compound  space group  method  result
La$_4$N$_2$S$_3$  C2/m, No. 12  r²SCAN+rVV10  nitrogen electric field gradient (V$_{zz}$) -1.71 ×10²¹ V/m²; (V$_{xx}$ − V$_{yy}$)/V$_{zz}$ at the N site 0.25; N quadrupolar coupling magnitude 0.844 MHz; highest-frequency N NQR line 0.686 MHz
LiFeInF$_6$ (lithium iron indium fluoride)  P4$_2$nm, No. 102  r²SCAN+U  lithium electric field gradient (V$_{zz}$) -0.068 ×10²¹ V/m²; (V$_{xx}$ − V$_{yy}$)/V$_{zz}$ at the Li site 0.14; Li quadrupolar coupling magnitude 0.066 MHz; highest-frequency Li NQR line 0.033 MHz; iron electric field gradient (V$_{zz}$) 18.4 ×10²¹ V/m²; (V$_{xx}$ − V$_{yy}$)/V$_{zz}$ at the Fe site 0.22
TlBaBr$_3$ (thallium barium bromide)  Cmcm, No. 63  r²SCAN+rVV10  thallium electric field gradient (V$_{zz}$) -5.84 ×10²¹ V/m²; (V$_{xx}$ − V$_{yy}$)/V$_{zz}$ at the Tl site 0.92; barium electric field gradient (V$_{zz}$) 3.41 ×10²¹ V/m²; (V$_{xx}$ − V$_{yy}$)/V$_{zz}$ at the Ba site 0.20; Ba quadrupolar coupling magnitude 19.4 MHz; highest-frequency Ba NQR line 9.78 MHz
intermetallic ScZr$_2$In  Cmcm, No. 63  DFT-r2SCAN  scandium electric field gradient (V$_{zz}$) -0.37 ×10²¹ V/m²; (V$_{xx}$ − V$_{yy}$)/V$_{zz}$ at the Sc site 0.09; Sc quadrupolar coupling magnitude 1.99 MHz; highest-frequency Sc NQR line 0.426 MHz; zirconium electric field gradient (V$_{zz}$) 2.05 ×10²¹ V/m²; (V$_{xx}$ − V$_{yy}$)/V$_{zz}$ at the Zr site 0.41